transition-state theory on r2SCAN+rVV10 predicts that the reaction Mo(NMe2)3* + H2 → MoH(NMe2)2* + HNMe2 on a-HfO2 (6.7 OH/nm²) after the reaction O-H* + Mo(NMe2)4 → O-Mo(NMe2)3* + HNMe2 (1.19 nm² surface unit cell, gas-phase pressure of 10 Pa) (remark: not checked against measurements; one patch of a glass that a learned potential made; the precursor's own reaction is doubtful) has a log10 k in s⁻¹ for the product desorption step at 250 °C of 10.9 and a log10 of the reaction probability per impingement at T = 250 °C of -8.6.